Simulation summary

According to r2SCAN meta-GGA, O-site vacancy in amorphous quaternary In–Ga–Zn–O, In:Ga:Zn = 4:1:1 (S6 (174-atom structural model)) (remark: a learned potential made the glass; not checked against measurements) has a long-range E<sub>m</sub> from the lowest-energy site in the +2 charge state of 0.84 eV.